Calculated properties

According to r²SCAN+D3(BJ), LiCH3S3 in Pna21 has a formation energy of -0.30 eV atom⁻¹.